NiC2N2SeS (Cm)
functional: vdW-DF2
formation energy: 0.06 eV per atom

ordered Mg0.25Hg0.75Se0.5Te0.5 (Cmm2)
functional: vdW-DF3-opt1
formation energy: -0.33 eV per atom

ordered Si0.5Ge2.5P4 (Cc)
functional: PET-MAD-S 1.6 (machine-learned potential)
formation energy: 0.13 eV per atom

LaCuGa (C2/m)
functional: r²SCAN
formation energy: -0.48 eV per atom

LaAg3Ga (Cm)
functional: HSE
formation energy: -0.30 eV per atom

Cu2CdSnS2Se2 (Fmm2)
functional: GGA-PBEsol
formation energy: -0.39 eV per atom

CaAu2Te2 (P-3m1)
functional: optPBE-vdW
formation energy: -0.63 eV per atom

NaIn2Cl3 (Immm)
functional: GGA-PBEsol
formation energy: -1.10 eV per atom

AuNi2In (I-4m2)
functional: BEEF-vdW
formation energy: -0.03 eV per atom

SrAgSi (P63/mmc)
functional: r2SCAN+SOC
formation energy: -0.36 eV per atom

ZrSn2Se6 (C2/m)
functional: r2SCAN+D3(BJ)-ATM+SOC
formation energy: -0.77 eV per atom

ordered Sc0.4In0.2Al0.4N (R-3m)
functional: r²SCAN
formation energy: -1.34 eV per atom

ordered SrAg3Al0.5Ga1.5 (P-6m2)
functional: SCAN+rVV10
formation energy: -0.28 eV per atom

Cs4RbCuO2Te (P4/mmm)
functional: r2SCAN+D4
remark: doubtful: it includes the strain energy of another functional's geometry
formation energy: -1.19 eV per atom

BaMgPt2Si (I-4m2)
functional: PET-MAD-S 1.6 (machine-learned potential)
formation energy: -0.89 eV per atom

Li3AgBr3I (Cm)
functional: GGA-PBEsol
formation energy: -1.28 eV per atom

Ca2CuPt3 (R-3m)
functional: r²SCAN
formation energy: -0.89 eV per atom

Mo3Ru (Immm)
functional: HSE
formation energy: 0.12 eV per atom

Mg2WCu3 (P4/mmm)
functional: HSE
remark: doubtful: it includes the strain energy of another functional's geometry
formation energy: 0.17 eV per atom

InSeO3F (P2_1/m)
functional: HSE
formation energy: -1.43 eV per atom

Bi3SbO4F4 (Cm)
functional: rev-vdW-DF2
remark: doubtful: it includes the strain energy of another functional's geometry
formation energy: -1.98 eV per atom

Zr2Zn (I4/mmm)
functional: GGA-PBEsol
formation energy: -0.18 eV per atom

Sr2ZrPdO6 (Fm-3m)
functional: LDA
formation energy: -2.80 eV per atom

Ge2MnSe4 (R-3m)
functional: SOGGA
remark: doubtful: it includes the strain energy of another functional's geometry
formation energy: -0.31 eV per atom

MgTiPtIr (F-43m)
functional: r2SCAN+SOC
formation energy: -0.82 eV per atom

Ti2MoZn (Fm-3m)
functional: RPA@r2SCAN
formation energy: -0.12 eV per atom

ordered BiSbS0.5Se0.5Te2 (Cm)
functional: PBEsol+D3(BJ)
formation energy: -0.25 eV per atom

Ca2ZnIn3 (Cm)
functional: r²SCAN
formation energy: -0.51 eV per atom

MgSeO4 (Cmcm)
functional: BLYP
remark: doubtful: it includes the strain energy of another functional's geometry
formation energy: -1.38 eV per atom
expt.: MgSeO4 (phase not stated): formation enthalpy -968.51 kJ/mol (298 K)

CsBiSeTe (R3m)
functional: PET-MAD-S 1.6 (machine-learned potential)
formation energy: -0.83 eV per atom

NbIrZn (P-6m2)
functional: r²SCAN
formation energy: -0.41 eV per atom

LiAg2Al3O6 (C2/m)
functional: AM05
remark: doubtful: it includes the strain energy of another functional's geometry
formation energy: -2.23 eV per atom